Calculated properties

crystal	symmetry	system	theory	result
rhombohedral Mg2Zn3Al	R-3m	+1.6% biaxial strain in the (0001) plane	r2SCAN	lattice constant a 5.291 Å; D_calc 4.435 g/cc; mean nearest-neighbour distance 2.736 Å; maximum distance from Zn to its first-shell neighbors 2.646 Å
CrMn2Ni	Fm-3m	-	r2SCAN	lattice constant a 6.073 Å; D_calc 6.542 g/cc; mean nearest-neighbour distance 2.629 Å
orthorhombic WRuCoNi	Pmmm	-	r2SCAN	lattice constant a 3.636 Å; b-axis length 3.681 Å; unit-cell edge length c 3.733 Å; D_calc 13.38 g/cc; mean nearest-neighbour distance 2.587 Å; shortest Ni nearest-neighbour distance 2.587 Å
CaLa2Zn	P4/mmm	-	PBEsol	lattice constant a 3.810 Å; unit-cell edge length c 8.669 Å; D_calc 5.056 g/cc; mean nearest-neighbour distance 3.320 Å; average distance from La to its 5 nearest neighbors 3.184 Å